According to DFT-r2SCAN, Ti2TaSb (P4/mmm) has a volume per atom of 18.0 Å3/atom.

According to N12, B2Al4P5As (P3m1) has a volume per atom of 17.3 Å3/atom.